DFT results

Holes in Sr(BF4)2 [P-3m1] was studied in HSE06 + SOC (remark: The holes are so heavy that they may hop rather than move in bands, which the calculation assumes), where its S (900 K, doping 1e+18 cm⁻³) equals 912 μV/K, its S (900 K, doping 1e+19 cm⁻³) equals 714 μV/K, its S (900 K, doping 1e+20 cm⁻³) equals 516 μV/K and its S (900 K, doping 1e+21 cm⁻³) equals 317 μV/K.

Within r²SCAN, CaGeF6 [R-3, #148] (for T = 300 K) is found to have a lattice thermal conductivity along the a axis within a single 100 nm grain of 1.5 W/m·K, a lattice thermal conductivity along the b axis within a single 100 nm grain of 1.5 W/m·K and a lattice thermal conductivity along the c axis within a single 100 nm grain of 1.9 W/m·K.

Electrons in Y2(CN2)3 [R-3c] was studied in HSE06 + SOC, where its S (900 K, doping 1e+18 cm⁻³) equals -797 μV/K, its S (900 K, doping 1e+19 cm⁻³) equals -599 μV/K, its S (900 K, doping 1e+20 cm⁻³) equals -401 μV/K and its S (900 K, doping 1e+21 cm⁻³) equals -205 μV/K.

Cu2F5 [C2/c] was studied in r²SCAN (remark: may be too low, without LO-TO splitting), where its highest phonon frequency ω_max equals 572 cm-1.

Within r²SCAN, Sr6YGa(BO3)6 [R-3, #148] is found to have a √⟨u²⟩ per Cartesian component for Sr at 298 K of 0.084 Å, a √⟨u²⟩ per Cartesian component for Y at 298 K of 0.072 Å, a √⟨u²⟩ per Cartesian component for Ga at 298 K of 0.068 Å, a √⟨u²⟩ per Cartesian component for B at 298 K of 0.076 Å and a √⟨u²⟩ per Cartesian component for O at 298 K of 0.091 Å.

Within r²SCAN, γ-BiBO (for T = 300 K) is found to have a κ_ph ∥ a of 4.0 W/m·K, a lattice thermal conductivity along the b axis of 4.2 W/m·K and a κ_L along c of 4.0 W/m·K.

niobium oxydiiodide [C2, #5] was studied in r2SCAN+rVV10 and r2SCAN, where its effective e_33 along the optimum direction equals 5.31 C/m², its longitudinal piezoelectric d constant maximised over direction equals 41.7 pC/N, its largest shear piezoelectric strain coefficient equals 39.0 pC/N, its magnitude of d_h equals 28.6 pC/N, its longitudinal g_max equals 100 mV m/N and its maximum thickness-mode electromechanical coupling coefficient k_t² equals 52.9 %.

Cu2GaAlSe2S2 [C2] was studied in r²SCAN, where its refractive index for light polarized at θ = 28° from z and φ = 180° from x equals 2.700, its refractive index for light polarized along the b axis equals 2.707 and its refractive index for light polarized at θ = 62° from z and φ = 0° from x equals 2.710.